Computed values

formula & space group & system & theory & calculated gap between filled and empty levels [eV] \\
\hline
cubic Sn$_{7}$Ru$_{3}$ & Im$\bar{3}$m, No. 229 & Sn-site In (7-fold site), 1 in every 28 substituted & DFT-HSE06 & 0.000 \\